DFT results

| Crystal | System | Method | Remark | lg(r$_{net}$ / s⁻¹) per site, competing pathways excluded, T = 150 °C | lg(r$_{net}$ / s⁻¹) per site, competing pathways excluded, T = 250 °C | lg(r$_{net}$ / s⁻¹) per site, competing pathways excluded, T = 350 °C |
|---|---|---|---|---|---|---|
| disordered RuO$_2$ adlayer on Ru(0001) with surface OH coverage of 3.8 per nm² (model of native RuOx on Ru) | reaction O-H* + Ru(tmm)(CO)3 → O-Ru(CO)3(tmm·H)* (Ru(tmm)(CO)3 = tricarbonyl(trimethylenemethane)ruthenium) at a full inhibitor layer of pyridine (bound by pyridine → pyridine*; 1.9 per nm²), 1.57 nm² supercell, gas pressure 10 Pa | transition-state theory on rev-vdW-DF2//r2SCAN+rVV10 | not checked against measurements; its electronic state is in doubt; one patch of a glass that a learned potential made; the product can fall back, so it assumes a further step that takes 1 s; the reference layer relaxed to a lower form; with estimated vibrations | -9.5 | -10.3 | -10.9 |
| bare C54 TiSi$_2$(001) surface | reaction Hf(NMe2)4 → C8H23HfN4* + H* (by C-H scission; Hf(NMe2)4 = tetrakis(dimethylamido)hafnium) at a full inhibitor layer of bis(dimethylamino)dimethylsilane (bound by SiMe2(NMe2)2 → SiC4H12N* + C2H6N*; 1.3 per nm²), 1.57 nm² supercell, gas pressure 10 Pa | transition-state theory on r2SCAN+rVV10 | not checked against measurements; a product has no bond to the surface, and might desorb; assumes that the H is carried off; the slab has a lower form; with estimated vibrations | -17.3 | -15.4 | -14.1 |